Calculated properties

Task: estimate the r2SCAN + T-matrix and Boltzmann transport result for a Ge-for-C substitution in zincblende SiC (defect charge +2, spin moment 2 μ_B, concentration 1·10²⁰ cm⁻³, neglecting scattering by free electrons and holes) (remark: this method missed its lab check on dopants that give free carriers; the defect's scattering is probably a little low; leaves out scattering by the defect's spin or reorientation; may not be converged in the phonon mesh; rough, as its electronic state depends on the k-points).
Answer: lattice thermal conductivity κ_L at 200 K 268 W/m·K, lattice thermal conductivity κ_L at 400 K 153 W/m·K and lattice thermal conductivity κ_L at 600 K 111 W/m·K

Task: estimate the PBEsol (partly with r2SCAN force constants) + T-matrix and Boltzmann transport result for Ta on In's site in ZnInGaO4 (R3m) (ordered model, charge +2, no free-carrier scattering, 1e20 defects/cm³, averaged over directions) (remark: the same calculation in r2SCAN missed its lab check on dopants that give free carriers; the defect's scattering is probably a little low; the real, disordered material conducts heat much less well).
Answer: lattice thermal conductivity κ_L at 200 K 30.1 W/m·K, lattice thermal conductivity κ_L at 400 K 13.8 W/m·K and lattice thermal conductivity κ_L at 600 K 8.97 W/m·K

Task: estimate the PBEsol (partly with r2SCAN force constants) + T-matrix and Boltzmann transport result for a vanadium-for-Al substitution in AlN (neutral charge state, spin moment 2 μ_B, defect density 1×10²⁰ cm⁻³, orientationally averaged) (remark: the same calculation in r2SCAN missed its lab check; leaves out scattering by the defect's spin or reorientation).
Answer: lattice thermal conductivity κ_L at 200 K 259 W/m·K, lattice thermal conductivity κ_L at 400 K 128 W/m·K and lattice thermal conductivity κ_L at 600 K 86.9 W/m·K

Task: estimate the PBEsol (partly with r2SCAN force constants) + T-matrix and Boltzmann transport result for Na on Ga's site in zinc-blende GaP (F-43m) (charge -2, no free-carrier scattering, 1e20 defects/cm³) (remark: the same calculation in r2SCAN missed its lab check on dopants that give free carriers; the defect's scattering is probably a little low).
Answer: lattice thermal conductivity κ_L at 200 K 41.6 W/m·K, lattice thermal conductivity κ_L at 400 K 24.0 W/m·K and lattice thermal conductivity κ_L at 600 K 17.4 W/m·K

Task: estimate the r2SCAN + T-matrix and Boltzmann transport result for a H-for-P substitution in InP (defect charge +2, H in a relaxed off-site position, scattering by free carriers excluded, 1e20 defects per cm³) (remark: this method missed its lab check on dopants that give free carriers; the defect's scattering is probably a little low).
Answer: lattice thermal conductivity κ_L at 200 K 20.2 W/m·K, lattice thermal conductivity κ_L at 400 K 12.4 W/m·K and lattice thermal conductivity κ_L at 600 K 9.09 W/m·K

Task: estimate the r2SCAN + T-matrix and Boltzmann transport result for an As-for-N substitution in GaN (defect charge +1, spin moment 1 μ_B, n_def = 1×10²⁰ cm⁻³, scattering by free carriers excluded, direction-averaged) (remark: this method missed its lab check on dopants that give free carriers; the defect's scattering is probably a little low; leaves out scattering by the defect's spin or reorientation; rough, as its electronic state depends on the k-points; sensitive to a small gap between the defect's levels).
Answer: lattice thermal conductivity κ_L at 200 K 122 W/m·K, lattice thermal conductivity κ_L at 400 K 72.8 W/m·K and lattice thermal conductivity κ_L at 600 K 54.9 W/m·K

Q: What does r2SCAN + T-matrix and Boltzmann transport give for a Ca-for-Zn substitution in ZnO (direction-averaged, at a neutral defect density of 1e20 cm^-3) (remark: this method missed its lab check)?
A: The lattice thermal conductivity κ_L at 200 K is 57.6 W/m·K, the lattice thermal conductivity κ_L at 400 K is 27.6 W/m·K and the lattice thermal conductivity κ_L at 600 K is 17.5 W/m·K.

Q: What does r2SCAN + T-matrix and Boltzmann transport give for an Au-for-Mg substitution in MgO (defect charge +1, spin moment 2 μ_B, concentration 1·10²⁰ cm⁻³, neglecting scattering by free electrons and holes) (remark: this method missed its lab check on dopants that give free carriers; the defect's scattering is probably a little low; leaves out scattering by the defect's spin or reorientation)?
A: The lattice thermal conductivity κ_L at 200 K is 49.9 W/m·K, the lattice thermal conductivity κ_L at 400 K is 29.0 W/m·K and the lattice thermal conductivity κ_L at 600 K is 19.6 W/m·K.

Q: What does r2SCAN + T-matrix and Boltzmann transport give for an Al-for-Ge substitution in zincblende Ge₀.₅Si₀.₅ (ordered structure, -1 charge state, defect concentration 1×10²⁰ cm⁻³, electron-phonon scattering neglected) (remark: this method missed its lab check on dopants that give free carriers; the real, disordered material conducts heat much less well)?
A: The lattice thermal conductivity κ_L at 200 K is 122 W/m·K, the lattice thermal conductivity κ_L at 400 K is 67.9 W/m·K and the lattice thermal conductivity κ_L at 600 K is 47.6 W/m·K.

Task: estimate the r2SCAN + T-matrix and Boltzmann transport result for a Mg-for-Al substitution in alpha-Al₂O₃ (direction-averaged, q = -1, n_def = 1e20 cm⁻³, carrier-phonon scattering not included) (remark: this method missed its lab check on dopants that give free carriers; the defect's scattering is probably a little low).
Answer: lattice thermal conductivity κ_L at 200 K 72.8 W/m·K, lattice thermal conductivity κ_L at 400 K 26.3 W/m·K and lattice thermal conductivity κ_L at 600 K 16.7 W/m·K

Task: estimate the r2SCAN + T-matrix and Boltzmann transport result for a Fe-for-Si substitution in beta-Si₃N₄ (#176) (q = -2, S = 4/2, n_def = 1×10²⁰ cm⁻³, without phonon–carrier scattering, orientational average) (remark: this method missed its lab check on dopants that give free carriers; the defect's scattering is probably a little low; leaves out scattering by the defect's spin or reorientation; may not be converged in the phonon mesh; this method makes the pure crystal's conductivity far too high).
Answer: lattice thermal conductivity κ_L at 200 K 91.9 W/m·K, lattice thermal conductivity κ_L at 400 K 54.0 W/m·K and lattice thermal conductivity κ_L at 600 K 40.3 W/m·K

Task: estimate the HSE06 (partly with r2SCAN force constants) + T-matrix and Boltzmann transport result for a Fe-for-B substitution in cubic BAs (#216) (charge +1, defect conc. 1E20 cm-3, w/o free-carrier scattering) (remark: the same calculation in r2SCAN missed its lab check on dopants that give free carriers; from a small supercell, whose images affect the defect strongly).
Answer: lattice thermal conductivity κ_L at 200 K 227 W/m·K, lattice thermal conductivity κ_L at 400 K 142 W/m·K and lattice thermal conductivity κ_L at 600 K 112 W/m·K